Simulation summary

DFT-PBE run on In3As2Sb (P3m1) finished: volume = 32 Å3/atom
GW (G0W0 from PBE) run on Hf2PbBaO6 (No. 123) finished: calculated band gap = 4.0 eV
DFT-r2SCAN run on TaMoW2N4 (No. 156) finished: mean density of states in a window of roughly ±0.2 eV centred on EF = 0.307 states/eV per atom
DFT-r2SCAN run on ZnThSe3 (No. 63) (remark: doubtful: it includes the strain energy of another functional's geometry) finished: E_f = -1.4 eV per atom
PBE+D3 run on GeSiS4 (I-4), +1.5% uniaxial strain along [001] finished: energy relative to the unstrained structure = 0.342 meV atom⁻¹, axial stress under uniaxial loading (tensile positive) = 0.305 GPa
DFT-PBEsol run on Ru2PbBaO6 (No. 121) finished: volume = 12 Å3/atom
DFT-r2SCAN run on Cr3FeLi2O8 (No. 9) finished: largest local spin magnetic moment μ_spin = 4.100 μB
DFT-PBE run on Pb2Cd3Pt3 (No. 25) finished: volume = 22 Å3/atom
revPBE+SOC run on BaAl4 (I4/mmm), -0.75% uniaxial strain along [001] finished: mean density of states in a window of roughly ±0.2 eV centred on EF = 0.289 states/eV per atom
PET-OMat-S (machine-learned potential) run on FeLiH4 (No. 65) (remark: doubtful: it includes the strain energy of another functional's geometry) finished: E_f = 0.0 eV per atom
AM05 run on Bi2CSe (No. 8), at the lattice parameters of Bi2CTe finished: calculated band gap = 0.0 eV
DFT-PBEsol run on CoIr2Ru3 (No. 12), +0.5% isotropic strain within the (100) plane finished: lattice parameter along the a axis = 8.785 Å, lattice parameter b = 2.673 Å, lattice parameter c = 7.467 Å, density ρ = 15.67 g/cm³, mean nearest-neighbour distance = 2.605 Å, shortest Co–neighbor distance in the first coordination shell = 2.593 Å
MS2 run on zinc-blende Sn0.5Si0.5, -3% isotropic strain within the (111) plane finished: calculated band gap = 0.6 eV
DFT-PBEsol run on Sr2ZrTiO6 (I4/m) finished: static relative permittivity = 74
PW91 run on vanadium disulfide, nanosheet finished: work function = 5.4 eV
PBE+U run on NbMnYO6 (No. 149) finished: volume = 12 Å3/atom